Simulation summary

- formation of Rh(SiH2Cl)Cl2(PF3) from RhCl(PF3) and SiH2Cl2 by gas-phase oxidative addition: ωB97M-V//ωB97X-D3(BJ) Eckart-barrier tunneling enhancement factor at the highest saddle point of the singlet route at 100 °C 1, Eckart-barrier tunneling enhancement factor at the highest saddle point of the singlet route at 200 °C 1, Eckart-barrier tunneling enhancement factor at the highest saddle point of the singlet route at 300 °C 1, Eckart-barrier tunneling enhancement factor at the highest saddle point of the singlet route at 400 °C 1
- gas-phase protolysis Pt(CH3)2(cod) + CH3OH → Pt(CH3O)(CH3)(cod) + CH4, cod: 1,5-cyclooctadiene: ωB97M-V//ωB97X-D3(BJ) Eckart transmission coefficient for the highest-energy transition state at 100 °C 4.4, Eckart transmission coefficient for the highest-energy transition state at 200 °C 2.3, Eckart transmission coefficient for the highest-energy transition state at 300 °C 1.7, Eckart transmission coefficient for the highest-energy transition state at 400 °C 1.5
- gas-phase reaction Mo(CO)5 + Si(NH2)4 → MoH(NHSi(NH2)3)(CO)5, second reactant: a molecular model of an amino group; surface modeled: silicon nitride: ωB97M-V//ωB97X-D3(BJ) Eckart transmission coefficient for the highest-energy transition state at 100 °C 2, Eckart transmission coefficient for the highest-energy transition state at 200 °C 1.5, Eckart transmission coefficient for the highest-energy transition state at 300 °C 1.3, Eckart transmission coefficient for the highest-energy transition state at 400 °C 1.2
- gas-phase silyl group transfer between TaCl5 and SiH4 producing Ta(SiH3)Cl4 and HCl: ωB97M-V//ωB97X-D3(BJ) Eckart transmission coefficient for the highest-energy transition state at 100 °C 1, Eckart transmission coefficient for the highest-energy transition state at 200 °C 1, Eckart transmission coefficient for the highest-energy transition state at 300 °C 1, Eckart transmission coefficient for the highest-energy transition state at 400 °C 1